First-principles data

| compound | space group | functional | remark | theoretical electronic band gap [eV] |
|---|---|---|---|---|
| Zn3TeO6 | R-3 | DFT-HSE06 | - | 3.33 |
| chalcopyrite-type CuPN₂ | - | DFT-r2SCAN | - | 2.13 |
| Sc₂SiI₂ | R3̄m, No. 166 | HSE06+D3 | without spin-orbit coupling | 0.12 |
| ScB | R3̄m, No. 166 | r2SCAN+rVV10 | - | 0.00 |
| InGa₃Se₄ | Pnma, No. 62 | DFT-HSE06 | - | 1.90 |
| TlPF6 | C2/c | DFT-HSE06 | - | 7.08 |
| Cs₂ZnTe₂ | Ibam, No. 72 | DFT-HSE06 | - | 2.90 |
| CH₂ClF | P2₁, No. 4 | rev-vdW-DF2 | - | 5.92 |
| AgZn2InSe4 | I-42m | DD-RSH-CAM with spin-orbit coupling | - | 1.86 |
| SrSc2O4 | Pnma | TASK | - | 4.82 |
| KSrNi2H6 | Fm-3m | DFT-r2SCAN | - | 0.00 |
| RbKSi₆As₆ | Pm, No. 6 | DD-r2SCANH with spin-orbit coupling | - | 1.68 |
| MgPa₂O₆ | C2/c, No. 15 | r2SCAN0 | - | 5.92 |
| Cs₄Mg₃Cl₁₀ | Cmce, No. 64 | DFT-HSE06 | - | 6.42 |
| Hf₂AuC | P6₃/mmc, No. 194 | DFT-r2SCAN | - | 0.00 |
| In₄TeSe₂ | Pnnm, No. 58 | DFT-HSE06 | - | 0.07 |
| NaCl-type RaO | - | DFT-r2SCAN | - | 2.24 |
| PbSn2O6 | P42/mnm | DD-RSH-CAM with spin-orbit coupling | - | 2.69 |
| SrWSiN₄ | P1, No. 1 | DD-r2SCANH with spin-orbit coupling | - | 4.55 |
| MgBeSi | F4̄3m, No. 216 | DFT-r2SCAN | - | 0.00 |
| Ca3Ta2Nb4O12 | Pmc21 | DFT-HSE06 | - | 0.00 |
| K5Na2LiSi8 | P21 | DFT-HSE06 | - | 1.97 |
| Ag₃Sn₄SiP₆ | I4̄2m, No. 121 | DFT-HSE06 | - | 0.70 |
| ZrGeO₄ | I4₁/amd, No. 141 | DD-r2SCANH with spin-orbit coupling | - | 7.41 |
| CdInGaGeN₄ | Pc, No. 7 | r2SCANh | - | 1.91 |
| BaXeF₈ | P422, No. 89 | DFT-HSE06 | - | 4.48 |
| SnGeTe2 | Cm | DFT-HSE06 | - | 0.70 |
| LiTiPtGa | F-43m | DFT-HSE06 | - | 1.78 |
| BeSiPON₃ | P2₁/m, No. 11 | DFT-HSE06 | - | 4.74 |
| Mg4Cu3AgSb4 | I-4c2 | DFT-HSE06 | - | 0.50 |
| BiMgSbTeO₈ | C2, No. 5 | DFT-HSE06 | - | 3.50 |
| Y₂Te₃ | C2/m, No. 12 | rev-vdW-DF2 | - | 0.00 |